Calculated properties

We ran r2SCAN+rVV10 with HSE06 band edges on I-42d ZnSnSb2(110) on F-43m TaRuSb(110) and found that its valence-band edge of ZnSnSb<sub>2</sub> above that of TaRuSb is 0.14 eV and its conduction-band edge of ZnSnSb<sub>2</sub> above that of TaRuSb is -0.75 eV.
When P3<sub>2</sub>21 SiO<sub>2</sub>(01-11) on P3<sub>1</sub>21 AlAsO<sub>4</sub>(01-12) is calculated with r2SCAN+rVV10 with HSE06 band edges, the valence-band edge of SiO<sub>2</sub> above that of AlAsO<sub>4</sub> is 0.33 eV and the conduction-band edge of SiO<sub>2</sub> above that of AlAsO<sub>4</sub> is 1.96 eV.
When I4/mmm Ca<sub>2</sub>ZnN<sub>2</sub>(001) on I-42m NiSi<sub>3</sub>P<sub>4</sub>(102) is calculated with r2SCAN+rVV10 with HSE06 band edges, the valence-band edge of Ca<sub>2</sub>ZnN<sub>2</sub> above that of NiSi<sub>3</sub>P<sub>4</sub> is -0.11 eV and the conduction-band edge of Ca<sub>2</sub>ZnN<sub>2</sub> above that of NiSi<sub>3</sub>P<sub>4</sub> is 0.57 eV.
When P-3m1 La<sub>2</sub>O<sub>3</sub>(0001) on I-42d CaGeN<sub>2</sub>(110) is calculated with r2SCAN+rVV10 with HSE06 band edges, the valence-band edge of La<sub>2</sub>O<sub>3</sub> above that of CaGeN<sub>2</sub> is -1.25 eV and the conduction-band edge of La<sub>2</sub>O<sub>3</sub> above that of CaGeN<sub>2</sub> is 0.02 eV.
When C2/m Al<sub>2</sub>O<sub>3</sub>(100) on F-43m InSb(100) is calculated with r2SCAN+rVV10 with HSE06 band edges, the valence-band edge of Al<sub>2</sub>O<sub>3</sub> above that of InSb is -4.32 eV and the conduction-band edge of Al<sub>2</sub>O<sub>3</sub> above that of InSb is 2.23 eV.
When I-42d CdGeAs<sub>2</sub>(100) on P-4m2 AlInAs<sub>2</sub>(001) [zincblende (100)], fit 4 is calculated with r2SCAN+rVV10 with HSE06 band edges (remark: not checked against measurements), the valence-band edge of CdGeAs<sub>2</sub> above that of AlInAs<sub>2</sub> is 0.26 eV and the conduction-band edge of CdGeAs<sub>2</sub> above that of AlInAs<sub>2</sub> is -0.69 eV.
When P2<sub>1</sub>/c Ba<sub>3</sub>P<sub>14</sub>(010) on Pm-3m SrTiO<sub>3</sub>(110) is calculated with r2SCAN+rVV10 with HSE06 band edges, the valence-band edge of Ba<sub>3</sub>P<sub>14</sub> above that of SrTiO<sub>3</sub> is 1.81 eV and the conduction-band edge of Ba<sub>3</sub>P<sub>14</sub> above that of SrTiO<sub>3</sub> is 0.91 eV.
We ran r2SCAN+rVV10 with HSE06 band edges on Pnma LaYO<sub>3</sub>(110) on 6H SiC(0001)B and found that its valence-band edge of LaYO<sub>3</sub> above that of SiC is -2.61 eV and its conduction-band edge of LaYO<sub>3</sub> above that of SiC is 0.83 eV.
When P-3m1 CaMg2Sb2(10-11) on Fm-3m MgO(100) is calculated with r2SCAN+rVV10 with HSE06 band edges, the valence-band edge of CaMg<sub>2</sub>Sb<sub>2</sub> above that of MgO is 2.92 eV and the conduction-band edge of CaMg<sub>2</sub>Sb<sub>2</sub> above that of MgO is -2.60 eV.
We ran r2SCAN+rVV10 with HSE06 band edges on P2/c InNbO<sub>4</sub>(110) on F-43m CdSe(110) and found that its valence-band edge of InNbO<sub>4</sub> above that of CdSe is -2.14 eV and its conduction-band edge of InNbO<sub>4</sub> above that of CdSe is 1.34 eV.
We ran r2SCAN+rVV10 with HSE06 band edges on I4mm Pb<sub>2</sub>ZrTiO<sub>6</sub>(110) [perovskite (100)] on Fm-3m NaCl(110) and found that its valence-band edge of Pb<sub>2</sub>ZrTiO<sub>6</sub> above that of NaCl is 1.53 eV.
When P-43n Ag<sub>3</sub>PO<sub>4</sub>(110) on P4<sub>2</sub>/mnm GeO<sub>2</sub>(100) is calculated with r2SCAN+rVV10 with HSE06 band edges, the valence-band edge of Ag<sub>3</sub>PO<sub>4</sub> above that of GeO<sub>2</sub> is 0.82 eV and the conduction-band edge of Ag<sub>3</sub>PO<sub>4</sub> above that of GeO<sub>2</sub> is -1.16 eV.
We ran r2SCAN+rVV10 with HSE06 band edges on P-4m2 InGaP<sub>2</sub>(112) [zincblende (110)] on I-42d MgGeAs<sub>2</sub>(110) (remark: not checked against measurements) and found that its valence-band edge of InGaP<sub>2</sub> above that of MgGeAs<sub>2</sub> is -0.04 eV and its conduction-band edge of InGaP<sub>2</sub> above that of MgGeAs<sub>2</sub> is 0.23 eV.
When I-43d Bi<sub>4</sub>Ge<sub>3</sub>O<sub>12</sub>(110) on Pnma YAlO<sub>3</sub>(100) is calculated with r2SCAN+rVV10 with HSE06 band edges, the valence-band edge of Bi<sub>4</sub>Ge<sub>3</sub>O<sub>12</sub> above that of YAlO<sub>3</sub> is 0.02 eV.
When P-3m1 SrMg<sub>2</sub>N<sub>2</sub>(0001) on P-4m2 AlGaAs<sub>2</sub>(100) [zincblende (110)] is calculated with r2SCAN+rVV10 with HSE06 band edges, the valence-band edge of SrMg<sub>2</sub>N<sub>2</sub> above that of AlGaAs<sub>2</sub> is -0.12 eV and the conduction-band edge of SrMg<sub>2</sub>N<sub>2</sub> above that of AlGaAs<sub>2</sub> is 1.07 eV.
When I-42d CdGeAs<sub>2</sub>(110) on Fm-3m HoN(100) is calculated with r2SCAN+rVV10 with HSE06 band edges (remark: 4f levels left out), the valence-band edge of CdGeAs<sub>2</sub> above that of HoN is 0.13 eV and the conduction-band edge of CdGeAs<sub>2</sub> above that of HoN is -0.24 eV.
When Pnma Sn2S3(101) on P-4m2 Ga2AsP(100) [zincblende (110)] is calculated with r2SCAN+rVV10 with HSE06 band edges, the valence-band edge of Sn<sub>2</sub>S<sub>3</sub> above that of Ga<sub>2</sub>AsP is -0.28 eV and the conduction-band edge of Sn<sub>2</sub>S<sub>3</sub> above that of Ga<sub>2</sub>AsP is -0.82 eV.
When P63/mmc BN(0001) on P63/mmc Na3P(0001) is calculated with r2SCAN+rVV10 with HSE06 band edges, the valence-band edge of BN above that of Na<sub>3</sub>P is -3.56 eV and the conduction-band edge of BN above that of Na<sub>3</sub>P is 0.80 eV.
We ran r2SCAN+rVV10 with HSE06 band edges on P2<sub>1</sub>3 RuSi(100) on C2/m CuNbO<sub>3</sub>(110) and found that its valence-band edge of RuSi above that of CuNbO<sub>3</sub> is 1.39 eV and its conduction-band edge of RuSi above that of CuNbO<sub>3</sub> is -0.15 eV.
We ran r2SCAN+rVV10 with HSE06 band edges on Fm-3m Na<sub>2</sub>O(111) on P6<sub>3</sub>mc MgTe(10-10) and found that its valence-band edge of Na<sub>2</sub>O above that of MgTe is 0.90 eV and its conduction-band edge of Na<sub>2</sub>O above that of MgTe is 1.38 eV.
We ran r2SCAN+rVV10 with HSE06 band edges on P42/ncm AuBr(001) on P-3m1 La2O2Se(01-11) and found that its valence-band edge of AuBr above that of La<sub>2</sub>O<sub>2</sub>Se is -0.85 eV and its conduction-band edge of AuBr above that of La<sub>2</sub>O<sub>2</sub>Se is -1.60 eV.
When C2/c Li<sub>3</sub>TaO<sub>4</sub>(001) on C2/m Ga<sub>2</sub>O<sub>3</sub>(100) is calculated with r2SCAN+rVV10 with HSE06 band edges, the valence-band edge of Li<sub>3</sub>TaO<sub>4</sub> above that of Ga<sub>2</sub>O<sub>3</sub> is -0.03 eV and the conduction-band edge of Li<sub>3</sub>TaO<sub>4</sub> above that of Ga<sub>2</sub>O<sub>3</sub> is 1.95 eV.
We ran r2SCAN+rVV10 on F-43m GaAs(110) on F-43m AlP(110) and found that its valence-band edge of GaAs above that of AlP is 1.04 eV.
We ran r2SCAN+rVV10 with HSE06 band edges on I4/mmm Sm<sub>2</sub>O<sub>2</sub>Te(103) on P4mm BaTiO<sub>3</sub>(210) (remark: 4f levels left out) and found that its valence-band edge of Sm<sub>2</sub>O<sub>2</sub>Te above that of BaTiO<sub>3</sub> is 2.07 eV and its conduction-band edge of Sm<sub>2</sub>O<sub>2</sub>Te above that of BaTiO<sub>3</sub> is 0.81 eV.